Calculated properties

When rhombohedral TiScN₂ (R-3m) (gap: HSE06) is calculated with Meep, on PBEsol, the best focus (BF) difference between two pitches on the photomask is 5.5 nm and the contrast of the reticle's dense line/space pattern is 97.6 %.
When the (010) surface plane of monoclinic MgLaSrSbO₆ (Pc) is calculated with DFT-r2SCAN, the ionization potential is 6.1 eV.
We ran r2SCAN+rVV10 on the (100) surface plane of tetragonal SnHgTl₂S₄ (I-42m) and found that its E_surf is 0.3 J m⁻².
We ran DFT-r2SCAN on Mg2ZnAs2 (P3m1) and found that its lattice contribution to the thermal conductivity along a at 300 K (Boltzmann transport, r2SCAN functional) is 2.07 W/m-K, its r2SCAN lattice thermal conductivity κ_L in the b direction at 300 K from the phonon Boltzmann equation is 2.07 W/m-K, its c-axis lattice thermal conductivity at 300 K from the Boltzmann transport equation with r2SCAN is 1.21 W/m-K, its phonon mean free path at 50% cumulative lattice thermal conductivity at 300 K (BTE, r2SCAN) is 8.5 nm, its directionally averaged lattice thermal conductivity κ_l at 300 K for a monoisotopic composition (Peierls–Boltzmann equation, r2SCAN) is 1.80 W/m-K and its Γ_4ph/Γ_total of heat-carrying phonons at 300 K (r2SCAN, BTE) is 12.0 %.
We ran DFT-r2SCAN on Sr3MoN4 (C2/c) and found that its calculated minimum direct band gap is 2.35 eV.
When Cu3ZnV4O14 (P1) is calculated with DFT-HSE06, the κ-weighted median phonon MFP (HSE06, BTE, 300 K) is 11.6 nm and the Γ_4ph/Γ_total of heat-carrying modes (300 K, BTE, HSE06) is 29.0 %.
We ran r2SCAN+rVV10 on orthorhombic ordered InAs₀.₂₅P₀.₇₅ (Amm2) and found that its calculated Kane energy at the minimum direct band gap is 13.01 eV.
When monoclinic V₃CaO₈ (P2₁/m) is calculated with r2SCAN+U, with HSE06's ε∞, the maximum phonon frequency ω_max at Γ (with NAC) is 989 cm-1 and the inverse effective dielectric constant (1/ε_∞ − 1/ε_0) is 0.187.
We ran RPBE against the same mixture relaxed again on tetragonal PdHfMg (P4/nmm) (compare: mixture) and found that its E_RPBE(compound) − E_RPBE(competing-phase mixture) is -10 meV/atom.
We ran Boltzmann equation in r2SCAN+U on Tl2Cu3(SeO3)6 (P-1) and found that its off-diagonal share of the phonon thermal conductivity at 300 K in an r2SCAN+U BTE calculation is 22.00 % and its mean fractional phonon linewidth ⟨Γ/ω⟩ at T = 300 K from r²SCAN+U is 3.4 %.
When trigonal Ag₃O (P-31m) is calculated with DFT-PBEsol, the modulus of rigidity is 33 GPa and the E-modulus is 90 GPa.
When trigonal InSiS₃ (P-31m) is calculated with DFT-r2SCAN, the E_f is -0.7 eV/atom.
We ran AMSET without the carriers' screening of phonons (r2SCAN's bands fitted to HSE06's, with spin-orbit coupling) on monoclinic AlSrSiN₃ (P2₁) and found that its fraction of hole scattering due to polar phonons in the pure crystal at 600 K is 97 %, its AMSET p-type PF_best/PF_worst at 600 K and the optimal doping for the best axis is 3.5, its peak thermoelectric power factor (PF) for holes along the most favorable axis calculated with AMSET at 600 K is 5.5 μW/(cm K²), its electrical conductivity σ computed with AMSET for 10¹⁹ cm⁻³ hole doping at 600 K is 8 S/cm and its μ_p from AMSET at 600 K and 10¹⁹ holes/cm³ is 5 cm²/(V s).
We ran the Boltzmann equation for a metal (on r2SCAN's electron-phonon coupling, with PBEsol's spin-orbit correction) on orthorhombic NiLuSi₂ (Cmcm) and found that its electron mean free path λ (300 K) is 8.5 nm, its phonon-limited electrical resistivity at 300 K is 18.08 micro-ohm cm, its ρ(300 K) for 8 nm × 8 nm wire (r2SCAN, SOC-corrected where applicable) is 28.1 micro-ohm cm, its τ_Drude (300 K, r2SCAN, SOC-corrected where applicable) is 11.3 fs, its ρ_max/ρ_min over directions (r2SCAN, SOC-corrected where applicable) is 2.07 and its electrical resistivity due to phonon scattering at 300 K in the direction of highest conductivity (r²SCAN plus any spin-orbit coupling correction) is 14.66 micro-ohm cm.
When monoclinic PtLa₂CaO₆ (P2₁/c) is calculated with DFT-r2SCAN, the largest principal value of the r2SCAN BTE lattice thermal conductivity tensor at 300 K is 3.53 W/m-K.
We ran DFT-HSE06 on wolframite-type NiMoO4 (P2/c) and found that its κ-weighted median phonon MFP (HSE06, BTE, 300 K) is 16.6 nm and its Γ_4ph/Γ_total of heat-carrying modes (300 K, BTE, HSE06) is 5.0 %.